Q: What does DFT-PBEsol give for a single Cu adatom on Mo(110) under 3% of biaxial compression (remark: the same calculation in r2SCAN+rVV10 missed its lab check on metal adatoms)?
A: The E_ad, free-atom reference (negative for exothermic adsorption) is -3.731 eV.

Task: estimate the DFT-PBEsol result for a single Cu adatom on W(110) (remark: the same calculation in r2SCAN+rVV10 missed its lab check on metal adatoms).
Answer: E_ad, free-atom reference (negative for exothermic adsorption) -3.890 eV

Q: What does r2SCAN+rVV10 give for an isolated Mo adatom on 2 ML of pseudomorphic Cu on Ru(0001) (remark: this method missed its lab check on metal adatoms; a lower site may have been missed; the adatom is metastable, as it's lower once it enters or rearranges the surface; functionals disagree on its spin; the added element's arrangement is assumed)?
A: The E_ad, free-atom reference (negative for exothermic adsorption) is -2.438 eV.

Task: estimate the DFT-PBEsol result for a single tungsten adatom on Cu(100) whose surface layer is a quarter Al (remark: the same calculation in r2SCAN+rVV10 missed its lab check on metal adatoms; the adatom is metastable, as it's lower once it enters or rearranges the surface; functionals disagree on its spin; the added element's arrangement is assumed).
Answer: E_ad, free-atom reference (negative for exothermic adsorption) -4.223 eV